Q: What does r2SCAN + Kubo-Greenwood on PBEsol geometries give for a random distribution of chromium vacancies in Cr3Si (chromium silicide) (space group Pm-3n) (6.2 per 100 lattice sites, i.e. 8% of the Cr sublattice, ferromagnetic initialization, static lattice, directionally averaged) (remark: from only one cell; some moments ended antiparallel, which may not be the lowest order; this functional tends to overestimate metals' moments)?
A: The spin-resolved residual resistivity for spin aligned with the starting magnetization is 240 uOhm cm and the ρ_0↓ (↓ = spin antiparallel to the starting moments) is 230 uOhm cm.

Q: What does LDA + Kubo-Greenwood on PBEsol geometries give for randomly placed Nb atoms on Al sites in NiAl (space group Pm-3m) (2.8 per 100 lattice sites, or 6% of the Al sites, begun with parallel moments, atoms at rest, averaged over directions)?
A: The spin-resolved residual resistivity for spin aligned with the starting magnetization is 78 uOhm cm and the ρ_0↓ (↓ = spin antiparallel to the starting moments) is 78 uOhm cm.